| formula | symmetry | method | E(lowest collinear) − E(spin spiral) via the generalized Bloch theorem [meV per magnetic atom] | spin-spiral period from the generalized Bloch theorem [Å] |
|---|---|---|---|---|
| ZnCo2MnO4 | Pm, #6 | LDA+U, by the generalised Bloch theorem | 2.6 | 14.0 |